First-principles data

Calculations on the (001) facet of ferropseudobrookite (FeTi2O5) (d_slab = 10.0 Å) with r²SCAN yield a net spin moment of 0.50 Bohr magnetons per atom.
With HSE, we obtain for LaNbMnGe2 (I-4m2) a net spin moment of 0.59 Bohr magnetons per atom.
With r²SCAN+rVV10, we obtain for CsVSSe2 (P-1) a net spin moment of 0.20 Bohr magnetons per atom.
With BEEF-vdW, we obtain for RuCo4Ag3 (P1) a net spin moment of 0.89 Bohr magnetons per atom.
Calculations on the MnFe4 (010) surface (Fmmm) (d_slab = 7.8 Å) with r²SCAN (remark: doubtful) yield a net spin moment of 2.20 Bohr magnetons per atom.
Calculations on LiUN2 (I41/amd) with PBEsol+D3(BJ) yield a net spin moment of 0.25 Bohr magnetons per atom.
With GGA-PBEsol, we obtain for rhombohedral NdOF (R-3m) a net spin moment of 1.00 Bohr magnetons per atom.
With BEEF-vdW, we obtain for the TiPd2Zn3 (110) surface (P4mm) (d_slab = 9.0 Å) a net spin moment of 0.12 Bohr magnetons per atom.